Calculated properties

1. hexagonal gallium nitride (11$\bar{2}$0)/olivine-type calcium orthogermanate (010) heterostructure: r²SCAN+rVV10 with HSE06 band edges valence-band offset (film minus the substrate) 1.37 eV, conduction-band offset (film minus the substrate) -0.879 eV
2. C15 YPt$_{2}$(110)/cubic SiGe(110) contact: r²SCAN+rVV10 with HSE06 band edges (remark: this method failed a lab check: a barrier's change between two metals on one substrate) Schottky barrier Φ$_{n}$ 0.772 eV, Schottky barrier Φ$_{p}$ 0.236 eV
3. β-Mo$_{2}$N(100)/tetragonal barium titanate (210) contact: r²SCAN+rVV10 with HSE06 band edges (remark: this method failed a lab check: a barrier's change between two metals on one substrate) Schottky barrier Φ$_{n}$ 0.0963 eV, Schottky barrier Φ$_{p}$ 3.19 eV
4. orthorhombic yttrium monosilicide (001) on a cubic strontium oxide (100) substrate: r²SCAN+rVV10 (remark: this method failed a lab check: work of separation) interfacial work of separation 0.786 J/m²